DFT results

rubidium lithium vanadium chloride (Rb₂LiVCl₆) [No. 12] | r2SCAN+U+rVV10 | E_form: -2.0 eV atom⁻¹
Pd3PtB [Imma] | r2SCAN meta-GGA | E_form: -0.2 eV atom⁻¹
NaAg4F5 [I4/m] | r2SCAN meta-GGA | E_form: -1.5 eV atom⁻¹
ruthenium aluminum silicide (Ru₅AlSi₄) [No. 123] | r2SCAN meta-GGA | E_form: -0.7 eV atom⁻¹
barium calcium telluride (Ba₂CaTe₃) [No. 70] | r2SCAN+rVV10 | E_form: -2.0 eV atom⁻¹
barium calcium fluoride (BaCa₂F₈) [No. 12] | r2SCAN meta-GGA | E_form: -3.4 eV atom⁻¹
lanthanum cobalt iridium arsenide (La₂CoIr₃As₄) [No. 115] | r2SCAN meta-GGA | E_form: -0.9 eV atom⁻¹
potassium sodium hafnium selenide (K₃NaHf₂Se₆) [No. 12] | r2SCAN+rVV10 | E_form: -1.6 eV atom⁻¹
Mg2Pd3Zn4 [C2/m] | r2SCAN meta-GGA | E_form: -0.5 eV atom⁻¹
rubidium silver fluoride (Rb₂Ag₂F₅) [No. 123] | r2SCAN meta-GGA | E_form: -2.0 eV atom⁻¹
Ba₂MgAg₄Zn₃ intermetallic [No. 115] | r2SCAN meta-GGA | E_form: -0.2 eV atom⁻¹
strontium calcium cadmium arsenide (SrCaCdAs₂) [No. 36] | r2SCAN+rVV10 | E_form: -1.2 eV atom⁻¹
bismuth indium chloride (BiInCl₆) [No. 5] | r2SCAN+rVV10 | E_form: -1.3 eV atom⁻¹
CsTi(SO₄)₂ [No. 2] | r2SCAN+U | E_form: -2.1 eV atom⁻¹
Ca3Zn2Ge2 [C2/m] | r2SCAN meta-GGA | E_form: -0.5 eV atom⁻¹
iron protactinium fluoride (Fe₂PaF₁₁) [No. 72] | r2SCAN+U | E_form: -3.1 eV atom⁻¹
sodium barium chromium fluoride (NaBaCrF₆) [No. 149] | r2SCAN+U | E_form: -3.5 eV atom⁻¹
lanthanum scandium germanide (LaScGe) [No. 129] | r2SCAN meta-GGA | E_form: -0.8 eV atom⁻¹
calcium nickel carbide (CaNiC₂) [No. 38] | r2SCAN meta-GGA | E_form: -0.3 eV atom⁻¹
Mg₁₄HfNb intermetallic [No. 38] | r2SCAN meta-GGA | E_form: 0.1 eV atom⁻¹
Ta4FeCu [P4/mcc] | r2SCAN meta-GGA | E_form: 0.0 eV atom⁻¹
CuSbTeO₆ [No. 163] | r2SCAN meta-GGA | E_form: -1.0 eV atom⁻¹
ytterbium platinum silicide (YbPt₂Si) [No. 62] | r2SCAN meta-GGA | E_form: -1.1 eV atom⁻¹
Ca₂AsP [No. 187] | r2SCAN+rVV10 | E_form: -1.3 eV atom⁻¹